{"compound": "Cu", "space_group": "Fm-3m, cubic", "system": "under [211] uniaxial tensile stress", "method": "r2SCAN", "lowest phonon frequency (over a small supercell's wavevectors without the translations, negative if imaginary, at 5% tensile strain) [THz]": 2.54, "lowest phonon frequency (over a small supercell's wavevectors without the translations, negative if imaginary, at 7.5% tensile strain) [THz]": 2.04}
{"compound": "P", "space_group": "Cmce, orthorhombic", "system": "black phosphorus structure, a < c < b, uniaxial tension along [010], other stresses relaxed", "method": "r2SCAN+rVV10", "remark": "past the first instability in r2SCAN+rVV10", "lowest phonon frequency (over a small supercell's wavevectors without the translations, negative if imaginary, at 7.5% tensile strain) [THz]": 0.36, "lowest phonon frequency (over a small supercell's wavevectors without the translations, negative if imaginary, at 10% tensile strain) [THz]": 0.34}